Simulation summary

We ran PBEsol on Ba2UMnO6 (Fm-3m) and found that its maximum site-projected spin moment is 4.062 μB.